Simulation summary

1. tetragonal BaPb<sub>2</sub>PdO<sub>4</sub> in #139: DFT-r2SCAN heat of formation -1.30 eV atom⁻¹
2. trigonal Sn<sub>4</sub>Te<sub>5</sub> in #164: DFT-r2SCAN (remark: doubtful: it includes the strain energy of another functional's geometry) heat of formation -0.24 eV atom⁻¹